formula	symmetry	method	density [g/cm³]	cohesive energy [eV/atom]	states at Fermi level [per eV per atom]
CsRh4Zn2As2	P4/mmm	DFT (r2SCAN)	7.87	3.98	0.332